Within r2SCAN meta-GGA, cubic GaMo₄S₄Se₄ [F4̄3m] is found to have an other spins edge below the valence band top of 0.10 eV and an other spins edge above the conduction band bottom of 0.83 eV. tetragonal GaNb₂Sb₃ [P4̄m2] was studied in r2SCAN meta-GGA, where its mean Bader charge (Nb) equals 0.90 e, its mean Bader charge (Ga) equals -0.16 e and its mean Bader charge (Sb) equals -0.55 e. tetragonal Ca₂IrNPt [P4/mmm] was studied in r2SCAN meta-GGA, where its plasma frequency equals 4.41 eV, its rms Fermi velocity equals 7.11 ×10⁵ m/s, its resistivity times mean free path equals 19.2 ×10⁻¹⁶ Ω m², its lowest plasma frequency equals 2.15 eV, its highest plasma frequency equals 7.02 eV and its resistivity times mean free path along best axis equals 8.12 ×10⁻¹⁶ Ω m². monoclinic As₂La₆Sb₃Te [C2/m] was studied in r2SCAN+rVV10, where its band centre from the Fermi level (filled shells, Sb 5p) equals -2.06 eV, its electrons per atom (filled shells, As 4s) equals 1.5, its band centre from the Fermi level (filled shells, As 4s) equals -10.32 eV, its electrons per atom (filled shells, As 4p) equals 3.8, its band centre from the Fermi level (filled shells, As 4p) equals -2.32 eV and its electrons per atom (filled shells, Te 5s) equals 1.6. orthorhombic Fe₁₄GaMn [Cmmm] was studied in r2SCAN meta-GGA, where its net moment equals 2.48 μB/atom. Within r2SCAN meta-GGA, tetragonal F₂HgIn₂ [I4/mmm] is found to have a volume of 21.3 Å³/atom. Within r2SCAN meta-GGA, tetragonal Ga₄MgPd₃Sr₂ [P4̄m2] is found to have a field gradient Vzz (Sr) of 3.04 ×10²¹ V/m², a field gradient's asymmetry (Sr) of 0.00, a quadrupole coupling size (Sr) of 22.5 MHz, a highest NQR line (Sr) of 3.74 MHz, a field gradient Vzz (Mg) of 0.09 ×10²¹ V/m² and a field gradient's asymmetry (Mg) of 0.00. monoclinic Cs₃Pr₂S₆Tm [C2/m] was studied in r2SCAN+rVV10 (remark: 4f levels left out), where its energy above hull equals 10 meV/atom and its density equals 4.78 g/cm³. monoclinic C₁₀H₁₄N₄O₂ [Cc] was studied in r2SCAN+rVV10 shifted to the HSE06 gap, where its refractive index at long wavelengths equals 1.72, its electronic permittivity equals 2.94, its refractive index at 589 nm equals 1.75, its birefringence at long wavelengths equals 0.049, its birefringence at 589 nm equals 0.058 and its Abbe number equals 32. Within r2SCAN+rVV10, CsPrTiS4 [P21/m] is found to have a nearest neighbours (Ti–S) of 2.22 Å, a nearest neighbours (Pr–S) of 2.90 Å and a nearest neighbours (Cs–S) of 3.45 Å. monoclinic P₅SSc₆ [C2/m] was studied in r2SCAN meta-GGA, where its bulk modulus equals 104 GPa. Within r2SCAN meta-GGA, tetragonal ordered MgIn₀.₂Ga₀.₈ [P4/mmm] is found to have an electrons per atom (filled shells, Ga 4p) of 2.8 and a band centre from the Fermi level (filled shells, Ga 4p) of -3.07 eV. Within r2SCAN meta-GGA, orthorhombic I₂O₄Pb₃Te [Amm2] is found to have a distance to the next valence band of 0.10 eV. Within r2SCAN meta-GGA, monoclinic BaF₇MgSb [P2₁/c] is found to have a mean Bader charge (Ba) of 1.76 e, a mean Bader charge (Mg) of 1.79 e, a mean Bader charge (Sb) of 2.26 e and a mean Bader charge (F) of -0.83 e. cubic Ni₈RhSe₈ [Fm3̄m] was studied in HSE06 hybrid DFT, where its sizes of the largest moments within atomic spheres (Ni) equals 0.81 μB and its sizes of the largest moments within atomic spheres (Rh) equals 0.27 μB. Within r2SCAN + SOC, cubic Cr₃O₁₂SrTi₄ [Im3̄] is found to have an orbital moments (spins along a, Cr) of -0.021 μB.